DFT results

1. melt-quenched amorphous InGaZnO₄ (quench rate 3 K/ps), Ga atom (with a share of the trapped electrons; neighbours O at 1.84, 1.90 and 1.99 Å; nearest metal In at 2.53 Å; 2.38 Å from the defect) at interstitial H (charge -1; as a hydroxyl; nearest metals Ga at 2.4 Å, Ga at 2.4 Å, Zn at 2.5 Å, In at 3.1 Å and In at 3.2 Å): r²SCAN ΔSCF (remark: not checked against measurements; a learned potential made the glass; metals trap two of the electrons, and in HSE06 such forms are almost never as stable as charge +1; includes a lasting rearrangement of the glass; without the cell's charged background, about 0.2 eV higher per unit of positive charge) core-level Ga 2p binding-energy shift (relative to its element's mean in the defect-free film) -0.38 eV